First-principles data

| crystal | space group | system | functional | remark | result |
|---|---|---|---|---|---|
| monoclinic Rb₂SnZn₂Te₄ | C2/m | - | GGA-PBEsol | - | E_f -0.61 eV atom⁻¹ |
| cubic Ca₂Sn | Fm3̄m | - | mBEEF | - | E_f -0.65 eV atom⁻¹ |
| NaLiCuPS4 | I-4 | -0.8% biaxial strain in the (001) plane | r²SCAN | without LO-TO splitting | highest Γ-point phonon frequency 523 1/cm |
| Be2Sn2P3As | C2 | +2.4% biaxial strain in the (001) plane, other dimensions held | GGA-PBEsol | - | energy relative to the unstrained structure 12.48 meV/atom; average in-plane normal stress (+ tensile, − compressive) 3.948 GPa |
| hexagonal Ca₃AuAl₃Ge₂ | P6̄2m | - | r²SCAN | doubtful | ρab (phonon-limited, 300 K) 46.33 uOhm cm; e-ph resistivity at 300 K (I ∥ c) 50.68 uOhm cm; λ 0.162; electron mean free path λ (300 K) 17.10 nm |
| GaAsSe4 | P-42c | - | r2SCAN+D3(BJ) | - | hole effective mass (harmonic mean over directions) 0.609 m_e |
| rhombohedral RhCuAl₄ | R3̄m | - | r²SCAN | - | resistivity ρ at 300 K 9.2 uOhm cm |
| Au4Si | I-42m | - | LDA | - | lowest Γ-point phonon frequency excluding acoustic modes (imaginary reported as negative) 42.80 1/cm |